Calculated properties

Within r²SCAN, Mg30CdZnO32 (space group P4/mmm) is found to have a modulus of rigidity of 127 GPa and a Young's modulus E of 303 GPa.
Ti₂VO₅ (space group #15) was studied in r²SCAN, where its bulk modulus K equals 197 GPa.
Fe₅IrSi₂ (space group #115) was studied in r²SCAN+DMFT at 600 K with a fixed double counting, paramagnetic, with an assumed rate for phonons, where its DMFT resistivity at 600 K equals 156 μΩ·cm and its S(600 K) from paramagnetic DMFT equals -20 μV/K.
Within r²SCAN, Pd₂Au₇ (space group #162) is found to have a modulus of rigidity of 29 GPa and a Young's modulus E of 82 GPa.
Within r²SCAN, Ag₂BeGeO₄ (space group #82) is found to have a formation energy of -1.48 eV per atom.
GeSiS₃ (space group #14) was studied in r²SCAN, where its electronic part of the relative permittivity (ε_el) equals 5.28, its lowest zone-centre optical mode frequency equals 48 1/cm and its wavenumber of the highest vibrational mode at the Brillouin zone center with TO–LO splitting equals 625 1/cm.
Within r²SCAN, Sr₃Ni₄In₄ (space group #217) is found to have a ρ_calc of 6.41 g/cc, a decomposition energy (negative if stable) of 43 meV atom⁻¹, a cohesive energy per atom of 3.39 eV per atom and a density of states at the Fermi level of 0.57 per eV per atom.
Li₂SrSnO₄ (space group #121) was studied in HSE, where its computed smallest direct gap equals 4.53 eV.
Within r²SCAN, a Zr₆Tc₅Au(100) slab (space group #71) is found to have a γ_surf of 2.28 J/m².
Within Boltzmann equation in r²SCAN+U, normal spinel ZnFe₂O₄ (temperature: 300) is found to have an average phonon linewidth-to-frequency ratio at room temperature from the Boltzmann transport equation with r2SCAN+U of 1.86 % and a coherence fraction κ_C/κ_L at room temperature (r2SCAN+U, BTE) of 2.99 %.
Within r²SCAN, an YNi₂B₂C(213) slab (space group #139) (spin-paired calculation) is found to have a γ_surf of 2.04 J/m².
DyFe₄B (space group #191) was studied in r²SCAN, where its ρ_calc equals 8.42 g/cc, its decomposition energy (negative if stable) equals 16 meV atom⁻¹ and its density of states at the Fermi level equals 0.39 per eV per atom.